First-principles data

When Y<sub>4</sub>LaTe<sub>6</sub> [Cmcm, #63] is calculated with r²SCAN+rVV10, the states at Fermi level with spin-orbit coupling is 0.38 per eV per atom.
We ran DFT-r2SCAN on Sn<sub>2</sub>Zr<sub>6</sub>O [P4/mnc, #128] and found that its states at Fermi level with spin-orbit coupling is 0.54 per eV per atom.
When AuY<sub>4</sub>Te<sub>3</sub> [Cmmm, #65] is calculated with r²SCAN+rVV10, the states at Fermi level with spin-orbit coupling is 0.57 per eV per atom.
When Au<sub>5</sub>LaCa<sub>4</sub> [P4/mmm, #123] is calculated with DFT-r2SCAN, the states at Fermi level with spin-orbit coupling is 0.67 per eV per atom.